Calculated properties

## β-SiC, Ru_C, neutral defects at 1e20 cm⁻³
HSE06 (partly with r2SCAN force constants) + T-matrix and Boltzmann transport results
remark: the same calculation in r2SCAN missed its lab check; may not be converged in the phonon mesh; from a small supercell, whose images affect the defect strongly
200 K lattice thermal conductivity: 252 W/(m·K)
400 K lattice thermal conductivity: 168 W/(m·K)
600 K lattice thermal conductivity: 127 W/(m·K)

## C (Fd-3m, No. 227), Cl_C, +1 charge state, 1 × 10²⁰ defects per cm³, excluding phonon scattering by free carriers
r2SCAN + T-matrix and Boltzmann transport results
remark: this method missed its lab check on dopants that give free carriers
200 K lattice thermal conductivity: 894 W/(m·K)
400 K lattice thermal conductivity: 397 W/(m·K)
600 K lattice thermal conductivity: 345 W/(m·K)

## ZnInGaO4 (R3m), Fe on Zn's site, ordered model, charge +1, 5 unpaired electrons, no free-carrier scattering, 1e20 defects/cm³, averaged over directions
HSE06 (partly with r2SCAN force constants) + T-matrix and Boltzmann transport results
remark: the same calculation in r2SCAN missed its lab check on dopants that give free carriers; the defect's scattering is probably a little low; leaves out scattering by the defect's spin or reorientation; the real, disordered material conducts heat much less well
200 K lattice thermal conductivity: 41.8 W/(m·K)
400 K lattice thermal conductivity: 17.2 W/(m·K)
600 K lattice thermal conductivity: 10.8 W/(m·K)

## cubic BAs (F-43m, No. 216), Mg_i, +2 charge state, 1 × 10²⁰ defects per cm³, excluding phonon scattering by free carriers
r2SCAN + T-matrix and Boltzmann transport results
remark: this method missed its lab check on dopants that give free carriers
200 K lattice thermal conductivity: 247 W/(m·K)
400 K lattice thermal conductivity: 138 W/(m·K)
600 K lattice thermal conductivity: 106 W/(m·K)

## alpha-Ga2O3, H_i, charge state +1, free-carrier scattering neglected, defect concentration 1 × 10²⁰ cm⁻³, directionally averaged
r2SCAN + T-matrix and Boltzmann transport results
remark: this method missed its lab check on dopants that give free carriers; the defect's scattering is probably a little low
200 K lattice thermal conductivity: 25.3 W/(m·K)
400 K lattice thermal conductivity: 11.2 W/(m·K)
600 K lattice thermal conductivity: 7.33 W/(m·K)

## cubic BN, Fe_i, +2 charge state, 1 × 10²⁰ defects per cm³, excluding phonon scattering by free carriers
r2SCAN + T-matrix and Boltzmann transport results
remark: this method missed its lab check on dopants that give free carriers; the defect's scattering is probably a little low; rough, as a distortion around the defect is nearly unstable
200 K lattice thermal conductivity: 275 W/(m·K)
400 K lattice thermal conductivity: 194 W/(m·K)
600 K lattice thermal conductivity: 180 W/(m·K)

## diamond-cubic Ge (Fd-3m), Ta on Ge's site, charge -1, 2 unpaired electrons, no free-carrier scattering, 1e20 defects/cm³
PBEsol (partly with r2SCAN force constants) + T-matrix and Boltzmann transport results
remark: the same calculation in r2SCAN missed its lab check on dopants that give free carriers; leaves out scattering by the defect's spin or reorientation; from a small supercell, whose images affect the defect strongly; the host's gap nearly or wholly closes in this functional; sensitive to a small gap between the defect's levels
200 K lattice thermal conductivity: 36.3 W/(m·K)
400 K lattice thermal conductivity: 21.0 W/(m·K)
600 K lattice thermal conductivity: 14.7 W/(m·K)

## zinc-blende GaAs, Co_Ga, defect charge -1, spin moment 3 μB, concentration 1·10²⁰ cm⁻³, neglecting scattering by free electrons and holes
r2SCAN + T-matrix and Boltzmann transport results
remark: this method missed its lab check on dopants that give free carriers; the defect's scattering is probably a little low; leaves out scattering by the defect's spin or reorientation; the change in the bonds probably reaches beyond the atoms calculated
200 K lattice thermal conductivity: 58.3 W/(m·K)
400 K lattice thermal conductivity: 27.9 W/(m·K)
600 K lattice thermal conductivity: 17.8 W/(m·K)

## zinc-blende Ge0.5Si0.5, Bi_Si, ordered structure, +1 charge state, defect concentration 1×10²⁰ cm⁻³, electron-phonon scattering neglected
HSE06 (partly with r2SCAN force constants) + T-matrix and Boltzmann transport results
remark: the same calculation in r2SCAN missed its lab check on dopants that give free carriers; from a small supercell, whose images affect the defect strongly; the real, disordered material conducts heat much less well
200 K lattice thermal conductivity: 53.4 W/(m·K)
400 K lattice thermal conductivity: 34.4 W/(m·K)
600 K lattice thermal conductivity: 26.7 W/(m·K)

## α-Al2O3 (R-3c), Ta on Al's site, charge +2, no free-carrier scattering, 1e20 defects/cm³, averaged over directions
PBEsol (partly with r2SCAN force constants) + T-matrix and Boltzmann transport results
remark: the same calculation in r2SCAN missed its lab check on dopants that give free carriers; the defect's scattering is probably a little low; may not be converged in the phonon mesh
200 K lattice thermal conductivity: 35.5 W/(m·K)
400 K lattice thermal conductivity: 18.3 W/(m·K)
600 K lattice thermal conductivity: 12.9 W/(m·K)

## diamond cubic Si (Fd-3m, No. 227), Se_Si, charge state +1, 1 unpaired electron, free-carrier scattering neglected, defect concentration 1 × 10²⁰ cm⁻³
r2SCAN + T-matrix and Boltzmann transport results
remark: this method missed its lab check on dopants that give free carriers; leaves out scattering by the defect's spin or reorientation
200 K lattice thermal conductivity: 103 W/(m·K)
400 K lattice thermal conductivity: 56.9 W/(m·K)
600 K lattice thermal conductivity: 40.3 W/(m·K)

## rock-salt MgO, Pb_Mg, neutral defects at 1e20 cm⁻³
PBEsol (partly with r2SCAN force constants) + T-matrix and Boltzmann transport results
remark: the same calculation in r2SCAN missed its lab check
200 K lattice thermal conductivity: 44.4 W/(m·K)
400 K lattice thermal conductivity: 27.1 W/(m·K)
600 K lattice thermal conductivity: 18.7 W/(m·K)

## cubic InP (F-43m, No. 216), H_P, charge state +2, off-center H, free-carrier scattering neglected, defect concentration 1×10²⁰ cm⁻³
PBEsol (partly with r2SCAN force constants) + T-matrix and Boltzmann transport results
remark: the same calculation in r2SCAN missed its lab check on dopants that give free carriers; the defect's scattering is probably a little low
200 K lattice thermal conductivity: 17.0 W/(m·K)
400 K lattice thermal conductivity: 10.3 W/(m·K)
600 K lattice thermal conductivity: 7.47 W/(m·K)

## beta-Si3N4 (P63/m), Be on Si's site, charge -2, no free-carrier scattering, 1e20 defects/cm³, averaged over directions
PBEsol (partly with r2SCAN force constants) + T-matrix and Boltzmann transport results
remark: the same calculation in r2SCAN missed its lab check on dopants that give free carriers; the defect's scattering is probably a little low; the change in the bonds probably reaches beyond the atoms calculated; this method makes the pure crystal's conductivity far too high
200 K lattice thermal conductivity: 212 W/(m·K)
400 K lattice thermal conductivity: 92.9 W/(m·K)
600 K lattice thermal conductivity: 58.8 W/(m·K)

## wurtzite GaN, Au_Ga, charge state +1, 3 unpaired electrons, free-carrier scattering neglected, defect concentration 1 × 10²⁰ cm⁻³, directionally averaged
r2SCAN + T-matrix and Boltzmann transport results
remark: this method missed its lab check on dopants that give free carriers; the defect's scattering is probably a little low; leaves out scattering by the defect's spin or reorientation
200 K lattice thermal conductivity: 115 W/(m·K)
400 K lattice thermal conductivity: 71.8 W/(m·K)
600 K lattice thermal conductivity: 54.3 W/(m·K)

## c-In2O3, Al_In, In site with S6 symmetry, neutral charge state, defect concentration 1 × 10²⁰ cm⁻³
r2SCAN + T-matrix and Boltzmann transport results
remark: this method missed its lab check
200 K lattice thermal conductivity: 21.1 W/(m·K)
400 K lattice thermal conductivity: 9.26 W/(m·K)
600 K lattice thermal conductivity: 6.18 W/(m·K)